Computed values

Crystal	Space group	Case	Functional	Remark	Ionisation energy [eV]
ordered LiNbSe1.5S0.5	P3m1, No. 156	(11-20) facet, film thickness 8.6 Å	HISS	-	4.84
ordered In0.5Ga1.5NAs	P3m1, No. 156	(11-20) facet, film thickness 7.2 Å	TM	-	4.91
Rb2O	-	(10-10) film, about 14 Å thick, with Na for the outermost Rb	r²SCAN	-	2.90
CsCuAs	C2/m, No. 12	(010) facet, film thickness 6.2 Å	r²SCAN	-	3.06
CsReF6	R-3	(11-20) surface, 8.0 Å film	GGA-PBEsol	-	5.48
AuPS2	Pm, No. 6	two-dimensional structure, thickness of 3 layers	HSE06+D3	doubtful	4.93
GaSe2	-	I dopant on a Se site (ISe) (2-fold site) in a sheet, site fraction 1/48	vdW-DF2	-	5.06
ordered AlP0.5Sb0.5	R3m, No. 160	(11-20) facet, film thickness 4.1 Å	LDA	-	5.73
Mg2ZnO3	Cmc2_1, No. 36	(100) facet, film thickness 9.8 Å	GGA-PBEsol	-	5.45
YNbN2	Pnma, No. 62	(100) facet, film thickness 5.6 Å	AM05	-	3.34
Cs3Bi2Cl9	P321	(0001) surface, 9.4 Å film	GGA-PBEsol	-	6.38
CBiO3	R-3m, No. 166	two-dimensional structure, 1-layer-thick film	LDA	-	5.86